First-principles data

gaseous TeCl(SMe)
functional: PBE0-D3(BJ)
Te-Cl distance (centre to ligand): 2.358 Å
Te-S distance (centre to ligand): 2.326 Å
intrinsic atomic orbital charge on the central Te: 0.43 e
Bader charge on the central Te: 0.70 e

substitutional S at the Co site 0.1 Å below the Co/Si-terminated CoSi(100) surface, S relaxes off the site
functional: BEEF-vdW on rescaled rev-vdW-DF2 geometries
remark: the same calculation in rev-vdW-DF2 missed its lab check on pure metals; metastable, as the impurity lies lower away from the site
segregation energy (from the like site 4.3 Å deep, negative if this site is favored): -4.62 eV

surface step MoF* + H* → Mo* + HF* over Si-terminated Mo$_3$Si(110)
functional: rev-vdW-DF2
remark: this method missed its lab check; the saddle is only one stage's, and another may be higher; DFT didn't follow the whole path
activation barrier from the separately adsorbed reactants: 1.51 eV

gas-phase reaction AsH2(NEt2) → AsH2(NHEt) + C2H4
functional: transition-state theory on ωB97M-V//PBE0-D3(BJ)
remark: not checked against measurements
log10 of the high-pressure rate constant in s⁻¹ (200 °C): -16.9
log10 of the high-pressure rate constant in s⁻¹ (300 °C): -11.6
log10 of the high-pressure rate constant in s⁻¹ (400 °C): -7.8

non-crystalline In-Ga oxide of metal composition In:Ga = 2:1, In atom (neighbours O at 2.04, 2.06, 2.14, 2.28 and 2.30 Å; nearest metal Ga at 3.29 Å; 5.08 Å from the defect) at an O vacancy (charge +1; the missing O was bonded to 1 In and 2 Ga; nearest metals Ga at 2.1 Å, Ga at 2.5 Å, In at 2.6 Å, In at 3.3 Å and Ga at 3.3 Å)
functional: HSE06 on r2SCAN geometries
remark: not checked against measurements; a learned potential made the glass; it may ionize in a larger cell; this method's Ga and In couplings were 30 to 70% too small in two measured radicals; the isotropic part lacks core polarization; this form is never the stable one in HSE06
isotropic ¹¹⁵In hyperfine coupling: 254 MHz
principal ¹¹⁵In hyperfine value (smallest in size): 250 MHz
principal ¹¹⁵In hyperfine value (middle in size): 250 MHz
principal ¹¹⁵In hyperfine value (largest in size): 261 MHz

clean Si(100)-p(2×2) surface with asymmetric dimers, surface Si atom (bonded to 3 Si, and to Zr of the adsorbate; 0.2 Å below the adsorbate-free surface's top heavy atom; one of 2 alike) beside reacted ZrCl4 (split into Cl2Zr (on Si) and 2 × Cl (on Si)), coverage 0.85 per nm²
functional: r2SCAN on r2SCAN+rVV10 geometries
remark: other products may be lower
Bader charge of Si (ground state): -0.28 e
Bader charge of Si (with the core hole, counting its charge): -1.29 e
range of the initial-state Si 2p3/2 shifts over the like atoms (highest less lowest): 0.09 eV

GeSi3 [P-4m2], Er on Ge's site, an ordered alloy
functional: DD-RSH-CAM
remark: this method missed its lab check
highest stable charge: 1 e
lowest stable charge: -1 e

polar o-Hf$_{0.5}$Zr$_{0.5}$O$_2$ co-doped with cation-site Al (3.12%) and anion-site F (1.56%), stress-free, one quasi-random Zr16Hf15AlO63F cell, uniform polarization reversal through the tetragonal structure
functional: DFT (PBEsol)
remark: not checked against measurements
switching barrier: 50.8 meV per formula unit
energy of the reversed state relative to the start, with the dopants left in place: 9.7 meV per formula unit
spontaneous polarization (half the charge switched along c): 50.8 μC/cm²

Al:HfO$_2$ in the antipolar Pbca phase, 6.25 cation% Al, with compensating V_O on 1.56% of O sites, clamped to the polar phase's (001) plane at +1% biaxial strain, in its own lowest orientation, one quasi-random Hf30Al2O63 cell
functional: HSE06 on r2SCAN+rVV10 geometries
remark: not checked against measurements
calculated band gap (counting any defect levels): 5.36 eV

Si₂Ge-back-bonded Ge dangling bond near the interface of SiO$_2$ with strain-free Si$_{0.5}$Ge$_{0.5}$(001), 0.9 Å into the Si0.5Ge0.5 from interface 1, total charge +1, reaction: Ge-H + H on an anion → bare Ge + H2
functional: hybrid DFT (HSE06)
remark: one path at one site in one model; the reactants have a lower arrangement; this method missed its lab check
forward barrier: 0.66 eV
reaction energy (final less initial state): 0.15 eV

Al [No. 225], {100}-microfaceted close-packed step (A step) on the (111) surface, unreconstructed, one layer high, from the vicinal (557) surface with terraces 13.9 Å wide
functional: RPBE on rescaled PBEsol geometries
remark: the same calculation in r2SCAN+rVV10 missed its lab check
step formation energy per period: 210 meV
step formation energy per length: 73.1 meV/Å

amorphous oxide with a metal composition of In:Ga:Zn = 4:1:1, In atom (bonded to 5 O; 3.49 Å from the defect) at an O vacancy holding one H (charge +1; as H on metal; the missing O was bonded to 2 In, 1 Ga and 1 Zn; nearest metals In at 2.1 Å, Ga at 2.1 Å, In at 2.2 Å, Zn at 2.4 Å and Zn at 3.4 Å)
functional: LAK on r2SCAN geometries
remark: such values missed their lab check, which had only other elements; a learned potential made the glass
quadrupole coupling C_Q of ¹¹⁵In: -188 MHz

Ge-I, vacancy (VGe), at the measured lattice, charge -3, spin 1/2, about C1 symmetry, nucleus: Ge with 4 Ge at 2.46 to 2.54 Å, 5.57 Å from the atom with the most spin
functional: PBEsol on HSE06 geometries
remark: probably depends on the cell's size; sensitive to the k-mesh; rough, as it's sensitive to the k-mesh; the isotropic part lacks core polarization
isotropic ⁷³Ge hyperfine coupling a: -18.1 MHz
axial ⁷³Ge hyperfine coupling b (A∥ = a + 2b): -2.48 MHz

breaking of the Zr-O bond in a cluster model of ZrO$_2$, Zr(OH)$_3$-OZr(OH)$_3$, on reaction with HBr in the aqueous phase, 3 further explicit waters, etchant at 1 mol/L, its parts already together, a path on which the metal first binds the new group
functional: PBE0-D3(BJ)/SMD//B3LYP-D4
remark: this method missed its lab check; the change with temperature is unreliable; the metal has fewer neighbors than in many solids, so may react far more easily than its film; the metal may hold too few waters; ωB97M-V's barriers on metals are below measured ones; forms with a further bridge, which can be much lower, were left out
log10 of the Eyring rate per bond in s⁻¹ (80 °C, 1 mol/L of preassociated etchant): 6.2

c-BP, Mo interstitial (Mo$_{i}$)
functional: DFT (r2SCAN)
remark: the spin is unsure; a lower state may be missing
unpaired electrons (charge +2): 0.0
unpaired electrons (charge +1): 1
unpaired electrons (charge 0): 0.0
local moment on the Mo atom (charge +1, in its PAW sphere): 0.34 μB

t-phase ZrO$_2$ (P42/nmc) with 12.5% Dy (cation-site basis) and 3.12% compensating O vacancies (O-site basis), stress-free, one quasi-random Zr28Dy4O62 cell
functional: r2SCAN+rVV10
remark: not checked against measurements
shortest edge of the pseudocubic cell: 5.129 Å
middle edge of the pseudocubic cell: 5.131 Å
longest edge of the pseudocubic cell: 5.160 Å